indium monosulfide (space group No. 194), sheet, 3-layer-thick film by PBE+D3 → calculated E_gap 1.24 eV; vs lab value: bulk InS (orthorhombic, Pnnm): band gap = 2.07 eV (4.2 K)
Al4Cu (space group No. 87), (001) surface plane, 5.9 Å thick layer by DFT (PBEsol) → density of electronic states g(E) within roughly 0.2 eV on either side of the Fermi level 0.566 states/eV per atom
HfGeO4 (space group I41/a), neutral O vacancy, 24-atom cell, from the pure elements by DFT-LDA (remark: doubtful: it includes the strain energy of another functional's geometry) → defect formation enthalpy ΔH_f 4.56 eV
Co9Ir2Rh (space group No. 189) by r2SCAN meta-GGA (remark: doubtful: it includes the strain energy of another functional's geometry) → E_mix (ref. IrCo3 and RhCo3, both P-6m2) -4.780 meV/atom
Cu2PbS4Zn (space group No. 82), neutral V(Zn), 32-atom supercell by TPSS → density of electronic states g(E) within roughly 0.4 eV on either side of the Fermi level 0.385 states/eV per atom
Ga2SSe, sheet by PBE+D4 → electron affinity χ 3.70 eV
Ag2Li2Sc (space group No. 12), neutral Li(Ag), 30-atom simulation cell, with respect to the elemental phases by DFT (PBE) (remark: doubtful: it includes the strain energy of another functional's geometry) → defect formation enthalpy ΔH_f 0.69 eV
CSi7 (space group No. 160) by DFT (PBEsol) → lattice parameter a 3.656 Å, unit cell dimension c 36.38 Å, density 2.468 g/cm3, average nearest-neighbor distance 2.180 Å, smallest interatomic separation 1.911 Å